At the PBE0@PBE level, trigonal In₃P₂As in P3m1 shows a calculated band-gap energy of 1.7 eV.
According to HSE06@PBE, a 2D sheet of InAl₅Te₃Se₃ (biaxially strained in plane by +1%) has a calculated band-gap energy of 2.3 eV.